DFT results

Task: estimate the r2SCAN+rVV10 result for LiCu2TaTe4 [P-42m, tetragonal].
Answer: heat of formation -0.44 eV atom⁻¹